First-principles data

formula & space group & method & remark & ΔEf [eV per atom] \\
\hline
S1 Zr2 & P6₃/mmc, #194 & hybrid DFT (HSE06) & - & -1.24 \\
O9 Sr3 Ta2 Ti1 & P3̄m1, #164 & rev-vdW-DF2 & - & -3.25 \\
Al2 C3 Zr5 & R3̄m, #166 & r2SCAN+D3(BJ)-ATM & - & -0.85 \\
Sb4 W1 & C2/c, #15 & rMS-RPBEl & - & 0.32 \\
Au2 Bi1 Cs4 P1 & Amm2, #38 & PET-OMat-S (machine-learned potential) & - & -0.46 \\
Co4 Ir1 Ta1 & F4̄3m, #216 & DFT-PBEsol & - & -0.21 \\
Ru1 V1 & Imma, #74 & RPA@r2SCAN & - & -0.24 \\
AgCu3Ga3 & I4mm & AM05 & doubtful: it includes the strain energy of another functional's geometry & -0.05 \\
Au3 Ga1 Te4 & I4̄2m, #121 & vdW-DF-cx & doubtful: it includes the strain energy of another functional's geometry & 0.12 \\
Mo1 Se6 Ti3 & R3̄, #148 & SevenNet-l3i5 (machine-learned potential) & - & -1.01 \\
Co2 Gd2 Mg3 & C2/m, #12 & MACE-MPA-0 (machine-learned potential) & - & -0.12 \\
Ca2 La3 O8 Y1 & Amm2, #38 & MACE-MPA-0 (machine-learned potential) & - & -3.10 \\
Ca1 Ni1 Sb2 & P4/nmm, #129 & hybrid DFT (HSE06) & doubtful: it includes the strain energy of another functional's geometry & -0.59 \\
O4 Sr3 Zn1 & Pm3̄m, #221 & MACE-MPA-0 (machine-learned potential) & - & -2.36 \\
Cu3 Mn1 Se2 Te2 & Cmm2, #35 & DFT (LDA) & doubtful: it includes the strain energy of another functional's geometry & -0.15 \\
Hg1 Se1 Sn1 Te1 & I4̄m2, #119 & MACE-MPA-0 (machine-learned potential) & - & -0.21 \\
RbSrSb & P63/mmc & hybrid DFT (HSE06) & - & -0.83 \\
C₁₈H₁₂Br₄ & P1̄, #2 & TM & doubtful: it includes the strain energy of another functional's geometry & -0.01 \\
Sc2AuIn & P4/mmm & DFT (r2SCAN) & - & -0.71 \\
MnCo2Zn & Fm-3m & OFR2 & - & -0.03 \\
Hf1 In1 Zr2 & P4/mmm, #123 & RPA@r2SCAN & - & -0.23 \\
Ni2 P2 Zr1 & I4/mmm, #139 & PET-OMat-S (machine-learned potential) & - & -0.88 \\
C2 Ge3 Hg1 & P3m1, #156 & hybrid DFT (HSE06) & doubtful: it includes the strain energy of another functional's geometry & 1.05 \\
Cs2 F5 Hf1 K1 O1 & I4mm, #107 & DFT-PBEsol & - & -3.19 \\